Simulation summary

With RPBE, we obtain for a (001)-oriented surface of orthorhombic Ag$_{2}$CsPdRbTe$_{3}$ [Cmce] (remark: on (001), next to Rb and Te) a dissociation barrier of adsorbed O$_{2}$ (RPBE) of 0.82 eV, a DFT-RPBE O$_{2}$ dissociation barrier starting from the gas-phase molecule of 0.35 eV, a DFT-RPBE energy of side-by-side O$_{2}$ dissociation products of -2.17 eV and a DFT-RPBE transition state energy for dissociative chemisorption of O$_{2}$ of 0.35 eV.

With r²SCAN, we obtain for TlGa2N3 [Cmc21] a B$_{0}$ of 163 GPa.